Formula & Symmetry & Case & Functional & Result \\
\hline
trigonal ordered NbWS$_{0.5}$Se$_{3.5}$ & P3m1, trigonal & - & PBE+D3(BJ) & a-axis lattice constant 3.329 Å; c lattice constant 25.20 Å \\
orthorhombic ordered ZnS$_{0.75}$Se$_{0.25}$ & Amm2, orthorhombic & - & GGA-PBEsol & a-axis lattice constant 3.838 Å; b 7.680 Å; c lattice constant 10.86 Å; density ρ 4.532 g/cm^3; ⟨d$_{NN}$⟩ 2.334 Å; mean S–neighbor distance (4 nearest neighbors) 2.332 Å \\
rhombohedral nickel oxide (NiO) & R-3m, rhombohedral & Cd substituting for Ni, 1 in 14 & GGA-PBEsol & a-axis lattice constant 2.951 Å; c lattice constant 7.189 Å; average bond length at the dopant site (6 nearest neighbors) 2.245 Å; ΔV/V (per-atom volumes) 3.384 % \\
orthorhombic ordered W$_{0.5}$Mo$_{0.5}$C & Pmm2, orthorhombic & - & GGA-PBEsol & a-axis lattice constant 2.820 Å; b 2.897 Å; c lattice constant 5.018 Å \\